{"formula": "HfZrO4", "sg": "#7", "case": "N_O defect, polar ortho. phase, Hf and Zr (001) planes stacked alternately, O site of coordination number 3, net charge +1, C1 defect symmetry", "xc": "RPBE at r2SCAN's lattice", "N–O bond length at the defect [Å]": 1.555}
{"formula": "cubic In2O3", "case": "N_i defect, defect charge +1, C1 point symmetry", "xc": "r²SCAN", "N–O bond length at the defect [Å]": 1.251, "total spin magnetic moment [μB]": 2}
{"formula": "monoclinic HfO2", "sg": "P21/c", "case": "N on O's site next to Sr on Hf's site, charge +2, at a 3-fold site of O, C1 symmetry", "xc": "r²SCAN", "d_min(N–O) at the defect (96-atom host supercell, 1 k-point) [Å]": 1.334, "total spin magnetic moment [μB]": 1}